Crystal; Space group; Method; Bulk modulus [GPa]
NbTa3As6P2; No. 8; MACE-MPA-0 (machine-learned potential); 147
MoWC; No. 18; PET-OMat-S (machine-learned potential); 307